Computed values

Q: What does PBEsol on HSE06 geometries give for V_Ga-H_i in cubic gallium(III) phosphide (charge -1, spin 1/2, about Cs symmetry, nucleus: P with 4 Ga at 2.36 to 2.38 Å, 3.8 Å from the atom with the most spin) (remark: the isotropic part lacks core polarization; in a test radical the isotropic part was over 25% off the all-electron value)?
A: The A_iso(³¹P) is 28.5 MHz and the axial hyperfine parameter b of phosphorus-31 (with A∥ = a + 2b) is 15.4 MHz.

Q: What does HSE06 give for the Si_P defect in cubic indium(III) phosphide (F-43m) (charge 0, spin 1/2, about Cs symmetry, nucleus: P with 4 In at 2.56 to 2.57 Å, 4.2 Å from the atom with the most spin, mean of 2 alike) (remark: sensitive to the k-mesh; the isotropic part lacks core polarization)?
A: The A_iso(³¹P) is 17.1 MHz and the axial hyperfine parameter b of phosphorus-31 (with A∥ = a + 2b) is 22.9 MHz.